Calculated properties

LC-ωPBE-D3(BJ)/SMD//B3LYP-D4 run on aqueous-phase F⁻ attack that cleaves the Si–N bond of the SiN_x model cluster Si(NH₂)F₂-NHSiH₃, 3 additional explicit H₂O, etchant at 1 mol L⁻¹, associative reaction path (remark: this method missed its lab check) finished: G_rel of the 3rd intermediate (adduct, T = 25 °C, zero at isolated reactants) = -11.7 kJ mol⁻¹, ΔG‡ of TS4 measured from the separated reactants (Si–F bond-forming step, 25 °C) = 21.8 kJ mol⁻¹, ΔG(separated reactants → adduct Int4) at 25 °C = -12.1 kJ mol⁻¹, Gibbs free energy of the fifth intermediate (adduct) relative to the separated reactants at 25 °C = 9.6 kJ mol⁻¹, Gibbs energy of the sixth transition state relative to the separated reactants (H transfer, 25 °C) = 16.8 kJ/mol, free energy of the sixth intermediate, an adduct, with respect to the isolated reactants at 25 °C = 17.0 kJ mol⁻¹
B2GP-PLYP-D3(BJ)//ωB97X-D3(BJ) run on gas-phase dissociative electron attachment e⁻ + LaEtCl2 → LaCl2 + C2H5⁻ (remark: not checked against measurements) finished: thermochemical threshold at 0 K = 2.99 eV
LAK on r2SCAN geometries run on amorphous In-Ga-Zn oxide (In:Ga:Zn = 2:1:1), O atom (of a hydroxyl; neighbours Ga at 1.93 Å (which has 4 O), Zn at 2.01 Å (5 O), In at 2.30 Å (6 O); H at 0.974 Å; 0.97 Å from the defect) at interstitial H (charge -1; as a hydroxyl; nearest metals Ga at 2.3 Å, Zn at 2.5 Å, In at 2.7 Å, In at 2.8 Å and Zn at 2.8 Å) (remark: such values missed their lab check; a learned potential made the glass; it may ionize in a larger cell; metals trap two of the electrons, and in HSE06 such forms are almost never as stable as charge +1; includes a lasting rearrangement of the glass) finished: ¹⁷O quadrupole coupling C_Q (eQV_zz/h) = -6.48 MHz, asymmetry parameter η of the electric field gradient tensor = 0.48
HSE06 run on Sb-for-Ge substitution in suspended single-layer GeSe with puckered (phosphorene-like) structure (remark: not checked against measurements) finished: formation energy when neutral (from solid Sb and diamond-structure Ge) = 0.98 eV
PBEsol run on 4H-silicon carbide (space group #186), Sbᵢ diffusion, path: the lowest for long-range travel within one plane, charge +3 (remark: not checked against measurements) finished: E_mig = 3.43 eV
ωB97M-V/C-PCM//B3LYP-D4 run on aqueous cleavage of the Si-F bond of Si(OSiH3)(OH)2-F (a cluster model of fluorinated SiO2) by water, in neat water with 3 additional explicit waters, associative route (remark: this method missed its lab check) finished: Gibbs free energy barrier at 25 °C (largest rise from the reactants or any preceding minimum) = 78.2 kJ mol⁻¹, log10 of the per-bond transition state theory rate in s⁻¹ at 25 °C in pure H2O = -0.9
HSE06 on r2SCAN+rVV10 geometries run on a free-standing (001) film of 6 cation layers cut from polar orthorhombic (Pca21) HfO2, polar axis c, with 1 × (OH⁻ added on the positive face and H⁺ added on the negative face) per 26 Å² cell (remark: this method missed its lab check; sensitive to the arrangement of H; the k-mesh can miss a band edge) finished: bulk-based ionization potential (IP) of the positive polar face = 7.68 eV, ionisation energy from the bulk band edge (polarisation's negative face) = 7.51 eV
r2SCAN run on L12 Cu₃Au, r2SCAN-relaxed structure finished: ρ₀λ product (constant mean free path approximation) = 9.21 ×10⁻¹⁶ Ω m²
ωB97M-V//ωB97X-D3(BJ) run on gas-phase dissociative electron attachment e⁻ + TiCl4(SMe2) → TiCl4⁻ + Me2S (remark: not checked against measurements; far from the other functionals) finished: thermochemical threshold at 0 K = -2.61 eV
RPBE run on hcp Ru(0001) / 4 atomic planes of hcp Re(0001) / hcp Ru(0001) junction, bottom → top, ε_max = 1.3%, close-packed rows ∥ (remark: the same calculation in r2SCAN missed its lab check; an idealized interface) finished: interfacial adhesion energy between the Re and the upper Ru = 5.17 J/m^2
B2GP-PLYP-D3(BJ)//ωB97X-D3(BJ) run on gaseous ReO(NH2)⁺, quartet, cation of: amidooxorhenium finished: doublet-state electronic energy with respect to the quartet state = 0.35 eV
ωB97M-V//ωB97X-D3(BJ) run on gas-phase dissociative ionization e⁻ + BH(NMe3) → B(NMe3) + H⁺ + 2 e⁻ (remark: not checked against measurements; a ground state's spin is unsure) finished: thermochemical threshold at 0 K = 17.15 eV
binary-encounter-Bethe (BEB) theory on Hartree-Fock orbitals with an ωB97M-V threshold run on gaseous AlH2(NH3), name: amminedihydridoaluminium (remark: not checked against measurements) finished: total electron-impact ionization cross section Q_ion(50 eV) = 7.94 Å², total electron-impact ionization cross section Q_ion(70 eV) = 7.79 Å², total electron-impact ionization cross section Q_ion(100 eV) = 7.15 Å², total electron-impact ionization cross section Q_ion(200 eV) = 5.26 Å², total electron-impact ionization cross section Q_ion(500 eV) = 2.93 Å², total electron-impact ionization cross section Q_ion(1000 eV) = 1.74 Å²
ωB97M-V//PBE0-D3(BJ) run on gas-phase reaction ZnEt2(SMe2) → ZnEt2 + Me2S (remark: not checked against measurements) finished: bond dissociation energy at 298 K (as an enthalpy) = 28.9 kJ mol⁻¹, ΔG_r at 298 K and 1 bar = -19 kJ mol⁻¹, ΔG_r at 500 K and 1 bar = -54 kJ mol⁻¹, ΔG_r at 700 K and 1 bar = -88 kJ mol⁻¹
ωB97M-V//ωB97X-D3(BJ) run on gas-phase dissociative electron attachment e⁻ + AsPhCl2 → AsPhCl⁻ + Cl (remark: not checked against measurements) finished: thermochemical threshold at 0 K = 1.56 eV
r2SCAN run on amorphous mixed oxide of indium, gallium and zinc in the atomic proportions 1:3:2, Ga atom (bonded to 4 O; 3.56 Å from the defect) at an O vacancy holding one H (charge +1; as H on metal; the missing O was bonded to 1 In, 1 Ga and 1 Zn; nearest metals Zn at 1.8 Å, In at 2.2 Å, Ga at 2.7 Å, Zn at 3.3 Å and Zn at 3.7 Å) (remark: such values missed their lab check; a learned potential made the glass) finished: ⁷¹Ga quadrupole coupling constant (C_Q) = 24.4 MHz, asymmetry parameter η of the electric field gradient tensor = 0.72